DFT results

- reduced-density amorphous SiO2, one Xe atom: transition-state theory on PBE0-D3(BJ) on r2SCAN+rVV10 geometries (remark: not checked against measurements; the glass is a bond-switching model; uncertain by an order of magnitude or more; a real film may be far more permeable; in some cells the top is approximate, as no saddle converged) log10 of the permeability in mol/(m s Pa) (dilute gas, 200 °C, median over 5 cells) -18.4, log10 of the permeability in mol/(m s Pa) (dilute gas, 400 °C, median over 5 cells) -17.2, log10 of the permeability in mol/(m s Pa) (dilute gas, 900 °C, median over 5 cells) -15.8